DFT results

Within r2SCAN, YNi5Ge2 (No. 71) is found to have a plasma frequency ω_p of 3.09 eV, a Fermi-surface rms average of v_F of 2.87 ×10⁵ m/s, a ρλ of 17.4 ×10⁻¹⁶ Ω m², a lowest free-carrier plasma energy of 2.82 eV, a maximum plasma frequency of 3.27 eV and a ρ_0λ along the best axis of 15.3 ×10⁻¹⁶ Ω m².
FePd3O6 (No. 65) was studied in r2SCAN+U, where its d_NN(Pd–O) equals 1.95 Å and its d_NN(Fe–O) equals 2.16 Å.